First-principles data

1. GaAl₃As₄ (R3m), neutral Al vacancy (site 3 of 6), 48-atom cell, from the pure elements: PBEsol defect formation energy 3.9 eV
2. SnGe₃Se₈ (C2), I substituting for Se (site 4 of 4), 1 in 24: HSE06 calculated widest gap near the Fermi level 1.398 eV, calculated gap between filled and empty levels 0.000 eV
3. Sc₄SbTeSeS (P2/m): PBEsol longitudinal speed of sound in a polycrystal 5.289 km/s, transverse speed of sound in a polycrystal 3.033 km/s, elastic Debye temperature 362.4 K
4. (110) MoRh surface (P4/mmm), 7.7 Å film: r²SCAN+SOC density of states within about 0.2 eV of the Fermi level 1.053 states/eV per atom
5. LaCr2P2 (I4/mmm): LDA (remark: doubtful: it includes the strain energy of another functional's geometry) energy of formation -0.8 eV per atom
6. (110) Cu₂HgGeS₂Se₂ surface (Fmm2), 5.6 Å film: PBEsol electron affinity 4.9 eV
7. Ni₅SiAs (P4/mmm), Ga substituting for As, 1 in 4: r²SCAN lattice constant a 3.578 Å, lattice constant c 6.320 Å, mean distance from the doped site to its 8 nearest neighbours 2.368 Å, change in volume per atom -0.100 %
8. Ba2ZnUO6 (Fm-3m), neutral Zn-on-Ba antisite, 30-atom cell, from the pure elements: LDA defect formation energy 5.1 eV
9. (100) SrIn₈ surface (I4/mmm), 4.9 Å film: PBEsol surface energy 0.6 J/m²
10. InSbTe₃ (Cm): r²SCAN+D3(BJ)-ATM volume 33 Å³ per atom
11. Mn₄GaAl, (100) surface slab, about 8 Å thick ({110} on the underlying tetragonal axes): PBEsol (remark: doubtful) density of states within about 0.2 eV of the Fermi level 0.742 states/eV per atom, spin polarisation near the Fermi level 5.30 %, largest spin moment on one atom 1.530 μB
12. (110) TiVWMn surface (F4̄3m), 6.4 Å film: r²SCAN work function 4.7 eV
13. (110) Ti₄FePd₃ surface (P4/mmm), 10.0 Å film: LDA (remark: doubtful: it includes the strain energy of another functional's geometry) surface energy 2.3 J/m²
14. PtIn₂, (101) surface slab, about 11 Å thick: r²SCAN work function 4.4 eV
15. (010) P₄N₆O surface (Pnnm), 10.3 Å film: HISS ionization potential 8.0 eV
16. Li₂AgBiCl₆ (R3), Ti substituting for Bi, 1 in 4: r²SCAN lattice constant a 6.608 Å, lattice constant c 18.00 Å, mean distance from the doped site to its 6 nearest neighbours 2.446 Å, change in volume per atom -2.239 %
17. HfZr₂Ni₄Bi₄ (Fmm2), neutral Bi vacancy (4-fold site), 33-atom cell, from the pure elements: PBEsol defect formation energy 4.4 eV
18. Sc₂Zr₃C₄ (C2/m), Nb substituting for Zr (6-fold site), 1 in 9: r²SCAN lattice constant a 11.02 Å, lattice constant b 3.312 Å, lattice constant c 8.200 Å, mean distance from the doped site to its 6 nearest neighbours 2.306 Å, change in volume per atom -1.662 %
19. AgSnMnTe₃, (001) surface slab, about 9 Å thick (on the ordered crystal's own axes), with Se for the outermost Te: PBEsol net moment 0.7 μB per atom
20. MnBe₅Te₆ (Cm): MACE-MPA-0 (machine-learned potential) transverse speed of sound in a polycrystal 2.538 km/s, elastic Debye temperature 290.2 K
21. LaRh₂GaGe (I4mm), In substituting for Ga, 1 in 5: r²SCAN+SOC (remark: doubtful: it includes the strain energy of another functional's geometry) substitution energy 0.9 eV
22. (101) RhCu₅ surface (P4/mmm), 10.0 Å film: HISS density of states within about 0.2 eV of the Fermi level 0.299 states/eV per atom
23. (001) Sc₃Se₂S₂ surface (C2/m), 19.1 Å film: PBEsol work function 4.4 eV
24. Sc₆RuTe₂ (P31m), Hf substituting for Sc (11-fold site), 1 in 18: HSE06 (remark: doubtful: the cells may differ in a second way, such as a distortion that only some of them made, so their differences needn't come from the stated change) density of states within about 0.4 eV of the Fermi level 0.622 states/eV per atom
25. D03 Fe₃Ga, Hg substituting for Ga, 1 in 8: r²SCAN+rVV10 density of states within about 0.4 eV of the Fermi level 0.745 states/eV per atom, spin polarisation near the Fermi level -55.68 %, net spin moment of the cell 61.82 μB, largest spin moment on one atom 2.746 μB
26. In₃GaB₄As₆Sb₂ (P1): PBEsol volume 20 Å³ per atom
27. La₃Cu₈Zn (P3m1), neutral La vacancy (next to 12 Cu and 4 La), 36-atom cell: PBEsol density of states within about 0.4 eV of the Fermi level 0.558 states/eV per atom
28. TiVO4 (C2221), (110) surface, 13.8 Å film: r²SCAN+D3(BJ) ionization potential 5.4 eV
29. Y₂Sc₄InN₇ (C2/m): r²SCAN calculated widest gap near the Fermi level 0.918 eV, calculated gap between filled and empty levels 0.918 eV
30. BaCaBiBr (R3̄m): optB88-vdW (remark: doubtful) mean electron mass 0.59 electron masses
31. PbSnSe2 (R-3m), Br substituting for Se (next to 6 Pb), 1 in 16: r²SCAN+rVV10 substitution energy 0.0 eV
32. Ag2CdGeS4 (I-42m), neutral Ag vacancy, 32-atom cell, from the pure elements: r²SCAN defect formation energy 1.0 eV